Task: estimate the transition-state theory on r2SCAN+rVV10 result for the reaction Ru(EtCp)2 → C14H17Ru* + H* (by C-H scission; Ru(EtCp)2 = bis(ethylcyclopentadienyl)ruthenium) at a full inhibitor layer of butanethiol (bound by BuSH → C4H9S* + ½ H2; 6.1 per nm²) on bare Co(0001) (1.47 nm² cell, gas at 10 Pa) (remark: not checked against measurements; a surface atom is drawn up, over an unknown barrier; from a constrained structure, not a true saddle; with estimated vibrations).
Answer: Arrhenius Ea of the reaction from the adsorbed state at 250 °C 4.71 eV, log₁₀ of the Arrhenius prefactor for the surface reaction starting from the adsorbed state, in s⁻¹, at 250 °C 13.1, log10 of the first-order rate constant for reaction of the adsorbed species, in s⁻¹, at 250 °C -32.3 and log10 of the reaction probability per impingement at T = 250 °C -46.8

Q: What does HSE06 give for oxygen-vacancy–fluorine complex near the interface of an amorphous HfO₂ film on amorphous InGa₃Zn₂O₈ (distance from interface 1 into the amorphous HfO₂: 5.8 Å) (remark: one site in one model; a lower structure may be missing; not checked against measurements)?
A: The DFT reaction energy of passivation against F₂ molecules, EF at mid-gap in amorphous InGa₃Zn₂O₈ (negative values exothermic) is -2.85 eV and the passivation energy relative to HF less 1/2 H₂, EF at midgap of amorphous InGa₃Zn₂O₈ (negative if exothermic) is 0.05 eV.

Task: estimate the PBE0-D3(BJ) on r2SCAN+rVV10 geometries result for the reaction B-O + H2O → B-OH + H-O of one molecule with one B-O bond in BSG (Si₃₀B₈O₇₂, B:Si = 4:15) (one bond selected for low E_product, r = 1.37 Å, θ(B–O–B) = 130°, nearest neighbors of attacked B: 3 O, of leaving O: 2 B) (remark: not checked against measurements; the glass is a bond-switching model).
Answer: E(pre-reaction complex) − E(empty glass) − E(free molecule) -0.43 eV

Task: estimate the RPBE//rev-vdW-DF2 result for loss of one I atom from adsorbed SiI₂ to the surface, forming SiI* and I*, on Si-terminated WSi₂(112) in the tetragonal phase (remark: not checked against measurements; a pose with a barely broken bond is lower).
Answer: ΔE_rxn (species adsorbed separately) -0.49 eV

Q: What does a collision-limit estimate on ωB97M(2)//PBE0-D3(BJ) with Lindemann falloff give for the gas-phase reaction MoF5 → MoF4 + F (remark: not checked against measurements)?
A: The log10 of the upper-bound first-order rate constant (s⁻¹) at 300 °C under 100 Pa of N₂ is -18.9.

Task: estimate the ωB97M-V//ωB97X-D3(BJ) result for the gas-phase ion-pair formation e⁻ + InCpMe2 → InCpMe⁺ + CH3⁻ + e⁻ (remark: not checked against measurements).
Answer: thermochemical reaction threshold ΔE(0 K) 8.27 eV

Task: estimate the rev-vdW-DF2 on r2SCAN+rVV10 geometries result for a lone Ag atom on free-standing graphene with a 4-vacancy cluster comprising one C site and its three adjacent sites (remark: the same calculation in r2SCAN+rVV10 missed its lab check).
Answer: binding energy at the most stable site, relative to the free atom (positive = bound) 0.55 eV, penetration transition-state energy vs. free atom -0.72 eV, energy at the global minimum site vs. adatom on the pristine sheet -0.39 eV and transition-state energy for passing through the sheet, relative to an adatom on the pristine sheet -0.55 eV

Task: estimate the ωB97M-V//ωB97X-D3(BJ) result for the gas-phase dissociative electron attachment e⁻ + W(iPr)Cl5 → W(iPr)Cl4 + Cl⁻ (remark: not checked against measurements).
Answer: thermochemical reaction threshold ΔE(0 K) -1.82 eV